Simulation summary

amorphous HfO2 with 6.7 OH per nm², reaction O-H* + GaCl3 → O-GaCl2* + HCl, 1.19 nm² cell; ωB97M-V//r²SCAN+rVV10 (remark: r2SCAN+rVV10 missed its lab check on barriers; a lower path may exist; one patch of a glass that a learned potential made; the products lie above the transition state; the saddle covers only an earlier part of the step); transition-state energy referenced to the reactants at infinite separation: -1.16 eV
W(110) with a (2×1) overlayer of 0.5 ML O in threefold hollow sites, reaction MoO2Cl2 → MoO2Cl* + Cl* at a full inhibitor layer of (dimethylamino)trimethylsilane (bound by SiMe3(NMe2) → SiC3H9* + C2H6N*; 1.2 per nm²), 1.70 nm² cell; optB88-vdW//r²SCAN+rVV10 (remark: not checked against measurements; an unconfirmed saddle); transition-state energy referenced to the reactants at infinite separation: -1.67 eV; surface reaction barrier starting from the adsorbed state: 0.17 eV; TS energy on the inhibited surface relative to that on the uninhibited surface, each at its best site: 0.12 eV
clean (111) surface of copper, reaction SiH3(NSi2H6) → SiH2(NSi2H6)* + H* at a full inhibitor layer of butanethiol (bound by BuSH → C4H9S* + ½ H2; 6.1 per nm²), less one molecule per cell,, 1.48 nm² cell; optB88-vdW//r²SCAN+rVV10 (remark: not checked against measurements; from a constrained structure, not a true saddle; the top may be a constrained point on the way into the layer); transition-state energy referenced to the reactants at infinite separation: 0.65 eV; surface reaction barrier starting from the adsorbed state: 1.30 eV; TS energy on the inhibited surface relative to that on the uninhibited surface, each at its best site: 0.87 eV
TiN (100), bare, reaction MoO2Cl2 → MoO2Cl* + Cl* at a full inhibitor layer of iodoethane (bound by EtI → C2H5* + I*; 1.7 per nm²), 1.78 nm² cell; rev-vdW-DF2//r²SCAN+rVV10 (remark: not checked against measurements); transition-state energy referenced to the reactants at infinite separation: -2.64 eV; surface reaction barrier starting from the adsorbed state: 0.49 eV; TS energy on the inhibited surface relative to that on the uninhibited surface, each at its best site: 0.61 eV; ΔE, separated reactants → adsorbed products: -2.88 eV
clean (0001) surface of ruthenium, reaction [C11H26NSi]* + Hf(NMe2)4 → NMe2* + [C11H26NSi]Hf(NMe2)3* (Hf(NMe2)4 = tetrakis(dimethylamido)hafnium) at a full inhibitor layer of (dimethylamino)dimethyl(octyl)silane (bound by SiMe2(nOct)(NMe2) → SiC12H28N* + ½ H2; 1.9 per nm²), less one molecule per cell,, 1.57 nm² cell; r²SCAN+rVV10 (remark: not checked against measurements; from a constrained structure, not a true saddle; the reference layer relaxed to a lower form); transition-state energy referenced to the reactants at infinite separation: 1.44 eV; surface reaction barrier starting from the adsorbed state: 2.67 eV
amorphous SiO2 with 4.1 OH per nm², reaction O-H* + Ru(tmm)(CO)3 → O-Ru(CO)3(tmm·H)* (Ru(tmm)(CO)3 = tricarbonyl(trimethylenemethane)ruthenium) at a full inhibitor layer of benzoic acid (bound by PhCOOH + OH* → C7H5O2* + H2O; 3.4 per nm²), 1.45 nm² cell; optB88-vdW//r²SCAN+rVV10 (remark: not checked against measurements; from a constrained structure, not a true saddle; one patch of a glass that a learned potential made; other bonds change too; the slab has a lower form); transition-state energy referenced to the reactants at infinite separation: 2.32 eV; surface reaction barrier starting from the adsorbed state: 3.11 eV; TS energy on the inhibited surface relative to that on the uninhibited surface, each at its best site: 2.42 eV